## YPt2In (010) surface in P2_1/m, 8.7 Å thick film
HSE06 hybrid DFT results
workfunction: 4.09 eV